Simulation summary

With r2SCAN+U, we obtain for a random alloy of BaMo0.5Sn0.5(PO4)2 [P-1] an average magnitude of the local Mo spin moment (atomic spheres) of 1.11 Bohr magnetons. With DFT-r2SCAN, we obtain for a random substitutional alloy of Zr$_{0.875}$Nb$_{0.125}$O$_{2}$ [No. 14] an average magnitude of the local Nb spin moment (atomic spheres) of 0.41 Bohr magnetons. With r2SCAN+U, we obtain for a random alloy of MgTi1.5Cr0.5O4 [P1] an average magnitude of the local Ti spin moment (atomic spheres) of 0.66 Bohr magnetons and an average magnitude of the local Cr spin moment (atomic spheres) of 2.41 Bohr magnetons. Calculations on a random substitutional alloy of Zn(V$_{0.75}$Cr$_{0.25}$)$_{2}$O$_{4}$ [No. 88] with r2SCAN+U yield an average magnitude of the local Cr spin moment (atomic spheres) of 2.42 Bohr magnetons and an average magnitude of the local V spin moment (atomic spheres) of 1.50 Bohr magnetons. Calculations on a random alloy of Gd1.5Y0.5Ti2O7 [Fd-3m] with DFT-r2SCAN yield an average magnitude of the local Gd spin moment (atomic spheres) of 6.82 Bohr magnetons. Calculations on a random substitutional alloy of CaFe$_{0.5}$Mg$_{0.5}$Si$_{2}$O$_{6}$ [No. 15] with r2SCAN+U yield an average magnitude of the local Fe spin moment (atomic spheres) of 3.45 Bohr magnetons. With DFT-r2SCAN, we obtain for a random substitutional alloy of ZrV$_{0.5}$Mn$_{0.5}$P [No. 62] an average magnitude of the local Zr spin moment (atomic spheres) of 0.07 Bohr magnetons, an average magnitude of the local Mn spin moment (atomic spheres) of 2.85 Bohr magnetons and an average magnitude of the local V spin moment (atomic spheres) of 0.32 Bohr magnetons. Calculations on a random substitutional alloy of Zr$_{0.938}$Cr$_{0.062}$O$_{2}$ [No. 14] with DFT-r2SCAN yield an average magnitude of the local Cr spin moment (atomic spheres) of 1.67 Bohr magnetons. With DFT-r2SCAN, we obtain for a random substitutional alloy of Co(Sn$_{0.25}$Zr$_{0.75}$)$_{2}$ [No. 140] an average magnitude of the local Co spin moment (atomic spheres) of 0.83 Bohr magnetons and an average magnitude of the local Zr spin moment (atomic spheres) of 0.06 Bohr magnetons. Calculations on a random substitutional alloy of Cr$_{1.25}$W$_{3.75}$Si$_{3}$ [No. 140] with DFT-r2SCAN yield an average magnitude of the local Cr spin moment (atomic spheres) of 1.86 Bohr magnetons. Calculations on a random substitutional alloy of CaV$_{0.75}$Zr$_{0.25}$O$_{3}$ [No. 62] with r2SCAN+U yield an average magnitude of the local V spin moment (atomic spheres) of 0.76 Bohr magnetons. With r2SCAN+U, we obtain for a random substitutional alloy of YV$_{0.25}$Cr$_{0.75}$O$_{3}$ [No. 62] an average magnitude of the local Cr spin moment (atomic spheres) of 2.37 Bohr magnetons and an average magnitude of the local V spin moment (atomic spheres) of 1.47 Bohr magnetons. Calculations on a random alloy of Co0.733Fe0.267Al [Pm-3m] with DFT-r2SCAN yield an average magnitude of the local Co spin moment (atomic spheres) of 0.07 Bohr magnetons and an average magnitude of the local Fe spin moment (atomic spheres) of 0.55 Bohr magnetons. Calculations on a random alloy of Ni2Ge0.5Fe0.5O4 [Fd-3m] with r2SCAN+U yield an average magnitude of the local Ni spin moment (atomic spheres) of 1.52 Bohr magnetons, an average magnitude of the local Fe spin moment (atomic spheres) of 3.72 Bohr magnetons and an average magnitude of the local O spin moment (atomic spheres) of 0.10 Bohr magnetons. With DFT-r2SCAN, we obtain for a random substitutional alloy of ZrFeSi$_{0.75}$P$_{0.25}$ [No. 62] an average magnitude of the local Fe spin moment (atomic spheres) of 2.37 Bohr magnetons. Calculations on a random substitutional alloy of (Y$_{0.375}$Ca$_{0.625}$)$_{2}$Ru$_{2}$O$_{7}$ [No. 227] with DFT-r2SCAN yield an average magnitude of the local Ru spin moment (atomic spheres) of 1.30 Bohr magnetons and an average magnitude of the local O spin moment (atomic spheres) of 0.06 Bohr magnetons. With DFT-r2SCAN, we obtain for a random alloy of FeSi0.5Rh0.5 [Pm-3m] (remark: The cell didn't keep the structure that is given, since its atoms moved up to 1.6 Å from their sites and it was strained by 10%, so its values are those of a distorted form) an average magnitude of the local Fe spin moment (atomic spheres) of 2.71 Bohr magnetons, an average magnitude of the local Rh spin moment (atomic spheres) of 0.49 Bohr magnetons and an average magnitude of the local Si spin moment (atomic spheres) of 0.09 Bohr magnetons. Calculations on a random substitutional alloy of Co$_{0.746}$Rh$_{0.254}$ [No. 225] with DFT-r2SCAN yield an average magnitude of the local Co spin moment (atomic spheres) of 2.06 Bohr magnetons and an average magnitude of the local Rh spin moment (atomic spheres) of 0.86 Bohr magnetons. With DFT-r2SCAN, we obtain for a random alloy of Cu2Hg0.25Mn0.75SnS4 [I-42m] an average magnitude of the local Mn spin moment (atomic spheres) of 4.16 Bohr magnetons. With r2SCAN+U, we obtain for a random substitutional alloy of FeInO$_{3}$ [No. 167] an average magnitude of the local Fe spin moment (atomic spheres) of 3.94 Bohr magnetons and an average magnitude of the local O spin moment (atomic spheres) of 0.08 Bohr magnetons. Calculations on a random substitutional alloy of Co$_{0.733}$Rh$_{0.267}$Ga [No. 221] with DFT-r2SCAN yield an average magnitude of the local Co spin moment (atomic spheres) of 0.87 Bohr magnetons and an average magnitude of the local Rh spin moment (atomic spheres) of 0.07 Bohr magnetons. With DFT-r2SCAN, we obtain for a random alloy of Zr6Fe0.75Pt0.25Sb2 [P-62m] an average magnitude of the local Fe spin moment (atomic spheres) of 1.70 Bohr magnetons. With r2SCAN+U, we obtain for a random alloy of MgV1.75Al0.25O4 [I41/a] an average magnitude of the local V spin moment (atomic spheres) of 1.50 Bohr magnetons. With DFT-r2SCAN, we obtain for a random substitutional alloy of Ta$_{0.75}$Mn$_{0.25}$B$_{2}$ [No. 191] an average magnitude of the local Mn spin moment (atomic spheres) of 3.49 Bohr magnetons.